Calculated properties

We ran DD-r2SCAN on a vacancy of Ge in rutile GeO2 [P42/mnm] (net spin 1 μB at charge -3 and 0 μB at charge -4) (remark: the carrier changes its orbital on the way; such barriers missed their lab check, and real ones can be far lower) and found that its height of the crossing point above the initial-state minimum in the configuration coordinate diagram, electron capture at q = -3 is 0.06 eV, its non-radiative electron-capture barrier by Marcus theory, starting from charge state -3 is 0.10 eV and its Marcus activation energy for hole capture by the defect in charge state -4 is 0.27 eV.